Task: estimate the r2SCAN+rVV10 with HSE06 band edges result for Fd-3m HfW2 (100)/F-43m BN (110) (remark: this method failed a lab check: a barrier's change between two metals on one substrate).
Answer: electron barrier 3.12 eV and hole barrier 2.67 eV

Task: estimate the HSE06 + SOC result for the InxGa1−xAs (x = 0.1875)/GaAs1−xPx (x = 0.0625) heterojunction grown on GaAs(001).
Answer: electron barrier from the first layer into the second 0.222 eV, hole barrier from the first layer into the second 0.0979 eV, calculated first layer's gap 1.03 eV and calculated second layer's gap 1.35 eV

Q: What does r2SCAN+rVV10 give for Pmmn CuTe(001) on Pm-3m ScPt(111)?
A: The work of separation is 1.43 J/m², the shortest distance across is 2.91 Å and the contact potential is 1.84 eV.

Task: estimate the r2SCAN+rVV10 with HSE06 band edges result for a vertical MgBr2/MoS2 heterostructure of monolayers.
Answer: electron barrier from the lower sheet into the upper 2.03 eV

Q: What does r2SCAN+rVV10 with HSE06 band edges give for a film of P63/mmc LaSeF (10-10) on Pnma LaYO3 (001)?
A: The valence offset (film less substrate) is 0.448 eV and the conduction offset (film less substrate) is -3.46 eV.

Task: estimate the r2SCAN+rVV10 with HSE06 band edges result for Pnma CsPbBr3(010) on Fd-3m Si(100).
Answer: valence offset (film less substrate) 0.172 eV and conduction offset (film less substrate) 0.723 eV

Q: What does r2SCAN+rVV10 with HSE06 band edges give for P-3m1 CaMg2N2(0001) on P-3m1 Ge2As2Te5(0001)?
A: The valence offset (film less substrate) is -0.0513 eV and the conduction offset (film less substrate) is 2.80 eV.

Q: What does r2SCAN+rVV10 with HSE06 band edges give for P42/nmc ZrO2(001) on Fm-3m BaS(100)?
A: The valence offset (film less substrate) is -2.22 eV and the conduction offset (film less substrate) is 0.409 eV.

Q: What does r2SCAN+rVV10 give for Fm-3m Pt (100) on top of Cmmm Ta5B6 (111)?
A: The work of separation is 5.06 J/m², the shortest distance across is 2.10 Å and the contact potential is 1.39 eV.

Task: estimate the r2SCAN+rVV10 result for Ag (111) on YAlO3 (001) (remark: this method failed a lab check: a work of adhesion's change between two substrates).
Answer: work of separation 0.870 J/m², work of adhesion (at most twice the metal's surface energy) 0.875 J/m² and contact angle 107 degrees

Task: estimate the r2SCAN+rVV10 result for Pmc21 InGaN2(110) [wurtzite (10-10)] on C2/m HgCdO2(100).
Answer: work of separation 1.35 J/m², shortest distance across 1.88 Å and interface dipole 0.711 eV

Task: estimate the r2SCAN+rVV10 with HSE06 band edges result for a film of P-4m2 Ga2AsP (100) [zincblende (110)] on P-4m2 InGaP2 (100) [zincblende (110)].
Answer: valence offset (film less substrate) 0.187 eV and conduction offset (film less substrate) 0.166 eV